Computed values

Calculations on conduction-band electrons in ordered In0.5Ga0.5F2 [C2/c] with r2SCAN + spin-orbit coupling yield a thermopower S with 1e+18 carriers/cm³ at 600 K of -506 uV/K, a thermopower S with 1e+19 carriers/cm³ at 600 K of -310 uV/K, a thermopower S with 1e+20 carriers/cm³ at 600 K of -137 uV/K and a thermopower S with 1e+21 carriers/cm³ at 600 K of -84 uV/K.
Calculations on mobile holes (h⁺) in LaSi3N5 [P2_12_12_1] with HSE06 + spin-orbit coupling yield a thermopower S with 1e+18 carriers/cm³ at 600 K of 734 uV/K, a thermopower S with 1e+19 carriers/cm³ at 600 K of 536 uV/K, a thermopower S with 1e+20 carriers/cm³ at 600 K of 340 uV/K and a thermopower S with 1e+21 carriers/cm³ at 600 K of 157 uV/K.
With HSE06 + spin-orbit coupling, we obtain for electrons in Sr2ZnWO6 [P21/c] a thermopower S with 1e+18 carriers/cm³ at 600 K of -792 uV/K, a thermopower S with 1e+19 carriers/cm³ at 600 K of -594 uV/K, a thermopower S with 1e+20 carriers/cm³ at 600 K of -396 uV/K and a thermopower S with 1e+21 carriers/cm³ at 600 K of -206 uV/K.
Calculations on mobile holes (h⁺) in SmTiO3Cl [C2/m] with r2SCAN + spin-orbit coupling yield a thermopower S with 1e+18 carriers/cm³ at 600 K of 840 uV/K, a thermopower S with 1e+19 carriers/cm³ at 600 K of 641 uV/K, a thermopower S with 1e+20 carriers/cm³ at 600 K of 443 uV/K and a thermopower S with 1e+21 carriers/cm³ at 600 K of 243 uV/K.
Calculations on electrons in La2Zn6Ge3 [P-62m] with r2SCAN + spin-orbit coupling (remark: The undoped crystal's own electrons and holes change the coefficient by 10 μV/K or more up to 10²¹ per cm³ at 300 K, up to 10²¹ at 600 K and up to 10²¹ at 900 K, and the second set's often at heavier doping and lower temperature too. Those values hang on the overlap, and on giving electrons and holes the same relaxation time. r2SCAN can close a real gap. HSE06 gives these bands no gap) yield a thermopower S with 1e+18 carriers/cm³ at 600 K of -39 uV/K, a thermopower S with 1e+19 carriers/cm³ at 600 K of -40 uV/K, a thermopower S with 1e+20 carriers/cm³ at 600 K of -45 uV/K and a thermopower S with 1e+21 carriers/cm³ at 600 K of -41 uV/K.
Calculations on conduction-band electrons in Ca2ZnSb2 [Cmc2_1] with HSE06 + spin-orbit coupling yield a thermopower S with 1e+18 carriers/cm³ at 600 K of -445 uV/K, a thermopower S with 1e+19 carriers/cm³ at 600 K of -275 uV/K and a thermopower S with 1e+20 carriers/cm³ at 600 K of -108 uV/K.
Calculations on electrons in KMgSb [P4/nmm] with r2SCAN + spin-orbit coupling yield a thermopower S with 1e+18 carriers/cm³ at 600 K of -482 uV/K, a thermopower S with 1e+19 carriers/cm³ at 600 K of -289 uV/K, a thermopower S with 1e+20 carriers/cm³ at 600 K of -136 uV/K and a thermopower S with 1e+21 carriers/cm³ at 600 K of -89 uV/K.
Calculations on mobile holes (h⁺) in Ag2MgGaF7 weberite with HSE06 + spin-orbit coupling (remark: The holes are so heavy that they may hop rather than move in bands, which the calculation assumes) yield a thermopower S with 1e+18 carriers/cm³ at 600 K of 860 uV/K, a thermopower S with 1e+19 carriers/cm³ at 600 K of 661 uV/K, a thermopower S with 1e+20 carriers/cm³ at 600 K of 463 uV/K and a thermopower S with 1e+21 carriers/cm³ at 600 K of 262 uV/K.